Calculated properties

## In₂SnS [I-42d]
PBEsol results
bulk modulus B0: 42 GPa

## LiAuS [Cmcm]
PBEsol results
bulk modulus B0: 29 GPa

## LaPt₂Cd₂ [I4/mmm]
MACE-MPA-0 (machine-learned potential) results
bulk modulus B0: 82 GPa

## LaZn₂Ge₂ [C2/m]
PBEsol results
bulk modulus B0: 82 GPa

## CdCu6Si [P-6m2]
PET-MAD-S 1.6 (machine-learned potential) results
bulk modulus B0: 129 GPa

## MgCaO₂ [Pmmn]
PBEsol results
bulk modulus B0: 132 GPa

## WRuNi₂ [P4/mmm]
HSE06 results
bulk modulus B0: 294 GPa

## TiSiTaC₃ [Imm2]
PBEsol results
bulk modulus B0: 280 GPa

## Nb [Fd-3m]
PBEsol results
bulk modulus B0: 183 GPa
measured: Nb (Im-3m): bulk modulus = 170 GPa (polycrystal, 293 K)

## Sr₂YScAg₂Se₆ [Cm]
PBEsol results
bulk modulus B0: 57 GPa

## TiPt2Ga [P63/mmc]
SevenNet-l3i5 (machine-learned potential) results
bulk modulus B0: 178 GPa

## ordered ZnSe₀.₇₅Te₀.₂₅ [Cm]
PBEsol results
bulk modulus B0: 60 GPa

## Fe₂CoGe [P4/mmm]
HSE06 results
bulk modulus B0: 131 GPa

## ordered Hg₀.₂₅Zn₀.₇₅Se₀.₇₅Te₀.₂₅ [P3m1]
Stillinger-Weber (force field) results
bulk modulus B0: 67 GPa

## LaAu2Sn2 [P21/m]
PBEsol results
bulk modulus B0: 90 GPa

## ordered In₀.₂Ga₀.₄Al₀.₄Sb [Imm2]
PBEsol results
bulk modulus B0: 51 GPa

## MgZn₂In₂Se₆ [P1]
r²SCAN results
bulk modulus B0: 39 GPa

## ordered CdAs₀.₂₅P₁.₇₅ [P2]
PET-OMAD-S (machine-learned potential) results
bulk modulus B0: 50 GPa

## Ba₂AlTaO₆ [Fm-3m]
r²SCAN results
bulk modulus B0: 178 GPa

## Mg2LaAg [F-43m]
PET-OMAD-S (machine-learned potential) results
bulk modulus B0: 42 GPa

## AgTlS [P-6m2]
N12 results
bulk modulus B0: 42 GPa

## CsYCdCl6 [P312]
LDA results
bulk modulus B0: 14 GPa

## YRuZn₂ [I4/mmm]
PET-OMAD-S (machine-learned potential) results
bulk modulus B0: 119 GPa

## InCuHfSe₃ [Cmcm]
PET-OMAD-S (machine-learned potential) results
bulk modulus B0: 41 GPa